Simulation summary

crystal & space group & method & average of the 12 shortest interatomic distances from the Co site [Å] \\
\hline
CoAgCu2 & P2/m, no. 10 & PBE & 2.658 \\
CoNi3Ag2Sn2 & Pm, no. 6 & PBE & 2.733 \\
PtPdCo2 & C2/m, no. 12 & PBEsol & 2.634 \\